Calculated properties

ωB97M-V/SMD//B3LYP-D4 with no outer waters gives the aqueous conversion of [Ti(C4H3O6)(OH)3(H2O)]²⁻ (distorted octahedral, singlet, ligand bound by 1 alcohol O and 1 carboxyl O, protonated at alcohol O) to [Ti(C4H3O6)(OH)3]²⁻ (octahedral, singlet, ligand bound by 1 alcohol O and 2 carboxyl O, protonated at alcohol O) (balanced by liquid water; ligand, in any protonation state: L-tartrate) (remark: not checked against measurements) a ΔG° at 25 °C of -15.5 kJ/mol.